With PBEsol, we obtain for InAgAs₂ [P2/m, #10] a V/N of 21.7 Å³ per atom.

With r2SCAN, we obtain for Cs₂CaZn₂Se₃S [Cm, #8] a V/N of 29.1 Å³ per atom.

With SevenNet-0 (machine-learned potential), we obtain for Cs2RbAlF6 [Fm-3m] a V/N of 19.4 Å³ per atom.

With LAK, we obtain for CuAlSnSe4 [I-4] a V/N of 26.4 Å³ per atom.

With rVV10, we obtain for Pd2InF8 [C2/m] a V/N of 14.0 Å³ per atom.

With r2SCAN, we obtain for V6SnSb [Pm-3] a V/N of 14.9 Å³ per atom.

With rev-vdW-DF2, we obtain for GaH₃ [Immm, #71] a V/N of 9.3 Å³ per atom.

Calculations on Mo₄S₅Se₃ [Cm, #8] with r2SCAN+D3(BJ) yield a V/N of 18.9 Å³ per atom.